Computed values

molybdenum disilicide (I4/mmm, No. 139), unsupported Ø 0.8 nm nanowire with [100] axial orientation, made, 12 atoms per unit cell, composition Mo<sub>4</sub>Si<sub>8</sub> / DFT (r2SCAN) (remark: this method missed its lab check on elements' work functions) / work function 4.63 eV
bare Ir(111), inhibitor layer of aniline (bound by aniline → aniline*), 1.59 nm² cell, 0.6 molecules per nm² / r2SCAN+rVV10 / work function Φ 4.42 eV
bare Mo(110), inhibitor layer of octylphosphonic acid (bound by OctPO3H2 → PC8H18O3* + ½ H2), 1.54 nm² cell, 0.7 molecules per nm² / r2SCAN+rVV10 / work function Φ 3.86 eV
an adlayer of SiH on Co/Si-terminated CoSi2(110), 1.21 nm² cell / rev-vdW-DF2 / eΦ at an adsorbate coverage of 7.4 per nm² 4.63 eV / layer-averaged Bader charge of the adsorbates at a surface density of 7.4 nm⁻² 0.09 e / eΦ at an adsorbate coverage of 9.9 per nm² 4.52 eV / layer-averaged Bader charge of the adsorbates at a surface density of 9.9 nm⁻² 0.12 e / eΦ at an adsorbate coverage of 10.7 per nm² 4.51 eV / layer-averaged Bader charge of the adsorbates at a surface density of 10.7 nm⁻² 0.09 e